DFT results

Crystal & Symmetry & Theory & Volume per atom [A^3/atom] \\
\hline
BaCaPb & P4/nmm & rev-vdW-DF2 & 40.9 \\